Calculated properties

Calculations on a nearest-neighbor N_i–Fe_Ga pair in wurtzite gallium nitride (No. 186) (charge 0, spin 2, about Cs symmetry, nucleus: Fe with 5 N at 1.77 to 2.06 Å, part of the defect and with the most spin) with r2SCAN on HSE06 geometries (remark: transition-metal guests' couplings missed their lab check; the orbital term is left out, and may be large) yield an isotropic ⁵⁷Fe hyperfine coupling a of -10.7 MHz and an axial ⁵⁷Fe hyperfine coupling b (A∥ = a + 2b) of -3.68 MHz. Calculations on the point defect Fe_La in hexagonal lanthanum oxide (No. 164) (charge +1, spin 3, about Cs symmetry, nucleus: Fe with 4 O at 1.90 to 1.92 Å, part of the defect and with the most spin) with r2SCAN on HSE06 geometries (remark: transition-metal guests' couplings missed their lab check; the orbital term is left out, and may be large) yield an isotropic ⁵⁷Fe hyperfine coupling a of -9.95 MHz and an axial ⁵⁷Fe hyperfine coupling b (A∥ = a + 2b) of -0.01 MHz. With DD-PBE0 on HSE06 geometries, we obtain for a nearest-neighbor Zn_Ga–Fe_Ga pair in beta-gallium oxide (No. 12) (charge +1, spin 3/2, on the Ga site with 4 O at a mean 1.84 Å and the Ga site with 6 O at a mean 2.00 Å, about C1 symmetry, nucleus: Fe with 6 O at 1.72 to 2.00 Å, part of the defect and with the most spin) (remark: transition-metal guests' couplings missed their lab check; the ground state is unsure; the orbital term is left out, and may be large) an isotropic ⁵⁷Fe hyperfine coupling a of -14.0 MHz and an axial ⁵⁷Fe hyperfine coupling b (A∥ = a + 2b) of 1.15 MHz.